Cu2InGaO4 [P-3m1] by DFT (PBE) -> mean atomic volume 12.9 Å^3/atom
orthorhombic Ta2VC3 [Immm], -2.4% biaxial strain in the (001) plane by DFT (PBE) -> mean atomic volume 10.3 Å^3/atom